DFT results

transition-state theory on optB88-vdW//r²SCAN+rVV10 run on clean platinum (111) surface, reaction Mo(PhEt)2 → Mo(PhEt)* + PhEt* (Mo(PhEt)2 = bis(ethylbenzene)molybdenum), at a gas pressure of 10 Pa, in a 1.07 nm² simulation cell (remark: r2SCAN+rVV10 missed its lab check on sticking probabilities; from a constrained structure, not a true saddle; its electronic state is in doubt; with estimated vibrations) finished: lg(k_rev/s⁻¹), T = 250 °C = 0.3
transition-state theory on r²SCAN+rVV10 run on clean tungsten (110) surface, reaction MoO2Cl2 → MoO2Cl* + Cl* at a full inhibitor layer of aniline (bound by aniline → C6H6N* + ½ H2; 2.0 per nm²), less one molecule per cell,, at a gas pressure of 10 Pa, in a 1.48 nm² simulation cell (remark: not checked against measurements; an unconfirmed saddle; the product can fall back, so it assumes a further step that takes 1 s; with estimated vibrations) finished: log10 of the net rate per site in s⁻¹ at 250 °C, ignoring competing reactions = 4.1, log10 of the net rate per site in s⁻¹ at 400 °C, ignoring competing reactions = 3.5, log10 of the net rate per site in s⁻¹ at 550 °C, ignoring competing reactions = 2.9
r²SCAN with HSE06 band edges + a polaron self-interaction correction run on tetragonal HfSiO4 (#141), Si-site B (B_Si) (remark: a charge may not be stable; the host's gap may be too narrow; the carriers probably lie mostly on the host's atoms; this method missed its lab check) finished: transition level ε(0/−) measured from the VBM = 1.56 eV, transition level ε(0/−) measured down from the CBM = 5.69 eV
r²SCAN+rVV10 run on bare CoSi2(111), ending in a Si-Co-Si trilayer, surface Co atom (bonded to 7 Si, and to Al of the adsorbate; 0.6 Å below the adsorbate-free surface's top heavy atom) beside intact adsorbed AlMe2(OiPr), coverage 0.91 per nm² (remark: at best metastable, as a reacted form is lower) finished: distance from Co to its nearest bonded Si neighbour = 2.23 Å, longest Co–Si bond length = 2.33 Å, d(Co–Al_ads) = 2.61 Å
HSE06 on r²SCAN geometries run on β-Si3N4(0001) with 6.0 F and 6.0 NH per nm², recoil ejection of NH from the surface, kick 50° from the outward normal at a random open azimuth to the group NH as a whole, which has 2 N-Si bonds to the surface and whose N lies 1.32 Å below the highest atom, 1.50 nm² cell at 0 K (remark: not checked against measurements) finished: single-point removal energy of neutral NH with no geometry optimization = 7.58 eV
detailed balance with unit sticking on optB88-vdW//rev-vdW-DF2 run on AlF on Rh(211) (remark: the same calculation in rev-vdW-DF2 missed its lab check on binding energies) finished: common logarithm of the desorption rate coefficient k_des in s⁻¹ at 200 °C = -23.3, common logarithm of the desorption rate coefficient k_des in s⁻¹ at 300 °C = -16.5, common logarithm of the desorption rate coefficient k_des in s⁻¹ at 400 °C = -11.8
HSE run on fluorine substituting for oxygen in amorphous indium gallium zinc oxide (In:Ga:Zn = 5:1:6), O site, d(O–Zn) = 1.91, 1.93, 1.94, 1.98 Å in the pristine structure (remark: a learned potential made the glass; not checked against measurements; one site in one model) finished: reaction energy ΔE for V_O (charge 0) + ½F2 → filled site (charge +1) with E_F at the conduction band minimum (negative if favourable) = -4.39 eV, reaction energy ΔE for V_O (charge +2) + ½F2 → filled site (charge +1) with E_F at the conduction band minimum (negative if favourable) = -4.57 eV
r²SCAN+rVV10 run on individual Pt adatom on the Ru(0001) slab with all fcc sites occupied by H atoms (remark: a lower site may have been missed) finished: nearest H neighbor distance in the transition-state geometry of the most favorable hop = 1.75 Å, adatom height at the transition state of the easiest hop, relative to the clean surface's outermost atom = 1.08 Å, q_Bader at the saddle point of the easiest hop = -0.16 e, absolute Hirshfeld spin moment of the adatom at the saddle point of the easiest hop = 0.00 μ_B
scalar-relativistic LDA run on B–Cl pair (neutral atoms, isolated), lowest potential curve found, separated-atom asymptote set to zero (remark: not checked against measurements) finished: E_int at R = 0.3 Å = 917.6 eV, E_int at R = 0.35 Å = 637.4 eV, E_int at R = 0.4 Å = 454.2 eV, E_int at R = 0.45 Å = 332.4 eV, E_int at R = 0.5 Å = 250.0 eV, E_int at R = 0.6 Å = 152.6 eV
PBEsol + Boltzmann transport run on ideal flat Al-terminated NiAl(111) surface in the CsCl-type phase, free of adsorbates, slab cell with in-plane area A = 128 Å^2 (remark: the same calculation in r2SCAN missed its lab check on pure metals) finished: diffuse scattering fraction 1 - p (0 for specular scattering) = 0.765, one surface's contribution to (ρ − ρ_0)d in a thick film = 11.97 μΩ cm nm, diffuse fraction (1 − p) for the unrelaxed atomic positions, 0 for mirror-like reflection = 0.768, thickness-normalized surface resistivity contribution, Δρ·t per surface, thick film, hypothetical perfectly diffuse surface = 15.65 μΩ cm nm
DD-r²SCAN run on θ-Al2O3, pair made of O-site F and H at an interstitial site (F_O–H_i), energetically preferred configuration in each charge state (remark: the pair may not be bound; not checked against measurements) finished: V_rel (q = +2, E_F = VBM) = 4.4 Å3, V_rel (q = +2, E_F = CBM) = 18.9 Å3, rate of change of the formation energy with equibiaxial tensile strain in (001), charge +2, Fermi level at the top of the valence band = -115 meV/%, first derivative of the defect formation energy with respect to tensile strain, [100] uniaxial stress, q = +2, Fermi level pinned at the top of the valence band = -27 meV/%
transition-state theory with Eckart tunneling on PW6B95-D3(BJ)//ωB97X-D3(BJ) run on the gas-phase ligand exchange Ru(EtCp)(dmpd) + AlH3 → RuH(EtCp) + AlH2(dmpd), dmpd: 2,4-dimethylpentadienyl (remark: not checked against measurements; in ωB97M-V at 300 °C it's limited by the products' separation, so only an upper bound; one step's saddle wasn't found in DFT) finished: log10 of the bimolecular rate constant in cm³/(molecule·s) at 100 °C (high-pressure limit) = -36.9, log10 of the bimolecular rate constant in cm³/(molecule·s) at 200 °C (high-pressure limit) = -30.3, log10 of the bimolecular rate constant in cm³/(molecule·s) at 300 °C (high-pressure limit) = -25.9, log10 of the bimolecular rate constant in cm³/(molecule·s) at 400 °C (high-pressure limit) = -22.9
HSE run on nitrogen substituting for oxygen in amorphous indium gallium zinc oxide (In:Ga:Zn = 3:1:2), at an O site originally bonded to Zn at 1.94 Å, Ga at 1.95 Å, Zn at 2.06 Å, In at 2.24 Å (remark: a learned potential made the glass; not checked against measurements, and a related check on crystals missed; a single hole may be bound too weakly; one site in one model; may include the glass's own relaxation) finished: effective U of the defect = -1.03 eV
ωB97M-V//PBE0-D3(BJ) run on gas-phase reaction GeMe3(OMe) → GeMe2(OMe) + Me finished: bond dissociation enthalpy, ΔH_298 = 334.2 kJ mol⁻¹, ΔG_rxn at 298 K and 1 bar = 284 kJ mol⁻¹, ΔG_rxn at 500 K and 1 bar = 250 kJ mol⁻¹, ΔG_rxn at 700 K and 1 bar = 216 kJ mol⁻¹
r²SCAN+rVV10 run on regular zinc-oxygen bond near the interface of amorphous HfO2 on amorphous InGaZnO4, 0.4 Å into the amorphous HfO2 from interface 1, total charge 0, reaction: among the atoms of Zn-O + HF, a step that breaks Ga-O, Ga-O, Zn-O, Zn-O, O-H, Hf-O and Hf-O and forms Zn-O, O-H and Hf-O (remark: one path at one site in one model; not checked against measurements) finished: E_IS relative to neutral site + HF(g) = -1.49 eV, final-state energy, E_FS, with the bare neutral site and HF in the gas phase as the energy zero = -1.64 eV
PBE0-D3(BJ) run on gas-phase reaction Zr(NMe2)3(O2CH) → Zr(NMe2)3 + O2CH (remark: not checked against measurements; the functionals disagree widely) finished: bond dissociation enthalpy, ΔH_298 = 519.8 kJ mol⁻¹, reaction entropy ΔS_r (298 K, 1 bar) = 174 J/(mol K)
ωB97X-D3(BJ) run on gaseous GeCl2(C2H4)⁻, doublet, anion of: dichloro(ethylene)germanium finished: Cl–Ge–Cl angle = 98 °
r²SCAN run on amorphous ternary oxide containing indium and zinc in a mole ratio of 2 to 1, In atom (bonded to 4 O; to 5 O without the defect; 2.13 Å from the defect) at an O vacancy (charge 0; the missing O was bonded to 3 In; nearest metals In at 1.4 Å, In at 2.1 Å, In at 2.4 Å, In at 3.3 Å and In at 3.3 Å) (remark: such values missed their lab check, which had only other elements; a learned potential made the glass; the sign means little, as η is near 1) finished: ¹¹⁵In NMR quadrupolar coupling parameter C_Q = -135 MHz, electric field gradient asymmetry parameter = 0.98
HSE run on near-interface O vacancy in SiO2/4H-SiC(1-100), d = 3.2 Å from interface 2 into a-SiO2, local coordination 2 × Si (remark: one site in one model) finished: total spin magnetisation in charge state +1 = 1 μ_B, shortest Si-Si distance across the vacancy in charge state +1 = 3.61 Å, largest atomic Hirshfeld spin population, on Si, charge state +1 = 0.56 μ_B
DD-PBE0 run on interstitial N2 molecule in 3:2:1 amorphous In-Ga-Zn oxide (ratio In:Ga:Zn), Fermi level at the bottom of the conduction band, with N2 gas as the reference state (remark: a learned potential made the glass; not checked against measurements; without dispersion) finished: site-to-site spread (1σ) in formation energy next to voids for charge state 0 = 0.46 eV
transition-state theory on CCSD(T)//PBE0-D3(BJ) with Lindemann falloff run on gas-phase reaction Al(CH3CH(CH2)CH3)2(N(CH3)2) → AlH(CH3CH(CH2)CH3)(N(CH3)2) + CH3C(CH2)CH3 (remark: the same calculation in ωB97M-V missed its lab check on main-group rates) finished: base-10 logarithm of the reaction rate constant in s⁻¹ at 300 °C in N2 at 100 Pa = 0.1
PBEsol ΔSCF on r²SCAN+rVV10 geometries run on surface-fluorinated bixbyite In2O3(111) (3.4 F_br/nm²) (remark: its lab check passed, but had no case like this; its calibration, in a metal, may not carry over) finished: BE(In 3d5/2) relative to E_vac for interior atoms ~4 Å beneath the surface (single-line experimental calibration) = 449.72 eV
ωB97M-V/C-PCM//B3LYP-D4 run on aqueous cleavage of the Si-H bond of Si(SiH3)(PH2)(OH)-H (a cluster model of silicon with phosphorus) by HF, 3 additional explicit H₂O, etchant at 1 mol L⁻¹, associative reaction path (remark: this method missed its lab check) finished: activation free energy at 25 °C (largest rise from the reactants or any earlier minimum) = 69.6 kJ mol⁻¹, log10(k_Eyring/s⁻¹) per bond at 25 °C with 1 mol/L etchant = 0.6
rev-vdW-DF2//r²SCAN+rVV10 run on otherwise hydrogen-terminated Si(001) 2x1 surface, reaction Cl* + H* → HCl(g) (recombinative desorption) with one atom from each of two neighbouring top atoms that aren't dimerised (GeH-Cl and GeH-H), lateral cell area of 2.36 nm² (remark: not checked against measurements; the surface rearranged as it relaxed) finished: reaction energy to the separated products = 0.41 eV, reaction energy to the adsorbed products, before desorption = 0.29 eV, desorption energy of the gaseous product = 0.12 eV